Calculated properties

| crystal | symmetry | case | theory | distance from the Co atom to its nearest neighbour, P (charge +2) [Å] | distance from the Co atom to its nearest neighbour, P (charge +1) [Å] | distance from the Co atom to its nearest neighbour, P (charge 0) [Å] |
|---|---|---|---|---|---|---|
| ordered In0.25Al0.75P | P-43m | cobalt in an interstitial position, an ordered alloy | HSE06 hybrid DFT | 2.35 | 2.36 | 2.28 |